Ru(0001), with a quarter layer of O in hcp hollows (2×2), surface Ru atom (bonded to 9 Ru, and to N of the adsorbate; 1.2 Å below the adsorbate-free surface's top heavy atom) beside intact adsorbed N2H4, coverage 0.99 per nm²
functional: r²SCAN ΔSCF on r²SCAN+rVV10 geometries
Ru 3d5/2 XPS peak position on a Fermi-referenced binding-energy scale calibrated with one measured line: 279.70 eV
Ru 3d5/2 binding energy shift relative to the substrate peak: -0.29 eV
ΔBE_initial(Ru 3d5/2) vs. substrate peak: -0.28 eV
Ru 3d5/2 XPS shift due to final-state effects, measured from the substrate's own peak: -0.01 eV